Simulation summary

formula  functional  remark  step-down hop rate per path at 25 °C [s⁻¹]  step-down hop rate per path at 100 °C [s⁻¹]  step-down hop rate per path at 250 °C [s⁻¹]  step-down hop rate per path at 400 °C [s⁻¹]
lone Mg adatom on stepped Ag(111) at the B step (triangular microfacet)  transition-state theory on RPBE with r2SCAN+rVV10's prefactor  the same calculation in r2SCAN+rVV10 missed its lab check on barriers  1.3e+08  9.8e+08  9.5e+09  3.3e+10
lone Sn adatom on stepped Hf(0001) at the B step (triangular microfacet)  transition-state theory on PBEsol  the same calculation in r2SCAN+rVV10 missed its lab check on barriers  0.00012  0.19  900  97000
a single Ni adatom at an A step (with a square microfacet) of Ir(111)  transition-state theory on PBEsol with r2SCAN+rVV10's prefactor  the same calculation in r2SCAN+rVV10 missed its lab check on barriers; functionals disagree on its spin  87000  2.9e+06  1.5e+08  1.4e+09
single cobalt adatom at a close-packed step of Pt(100)  transition-state theory on PBEsol with r2SCAN+rVV10's prefactor  the same calculation in r2SCAN+rVV10 missed its lab check on barriers  4.9e-08  0.00051  19  6700
one Sn adatom at the A step of Re(0001), the step with a square microfacet  transition-state theory on r2SCAN+rVV10  this method missed its lab check on barriers  5.1e+08  2.6e+09  1.6e+10  4.4e+10